Mg4IrPd2 (space group R-3m); DFT-r2SCAN; principal component of the electric field gradient at the iridium site: -1.87 ×10²¹ V/m²; electric field gradient asymmetry η at the iridium nucleus: 0.00; modulus of the iridium nuclear quadrupole coupling e²Qq/h: 36.9 MHz; highest Ir NQR frequency: 18.4 MHz
orthorhombic VAs (vanadium arsenide) (space group #63); r²SCAN + SOC; magnetocrystalline anisotropy energy per unit volume: 0.18 MJ/m³; E_MAE: 0.036 meV per magnetic atom
a-WAlZr (atomic ratio W:Al:Zr = 58:21:21); DFT-r2SCAN (remark: a learned potential made the glass); E-modulus: 139.613 GPa
CoRh (space group Pmma); r²SCAN + SOC; rhodium orbital moment m_orb for S ∥ a: 0.060 μ_B; orbital moment per Co atom (M ∥ c): 0.098 μ_B; orbital moment per Rh atom (M ∥ c): 0.057 μ_B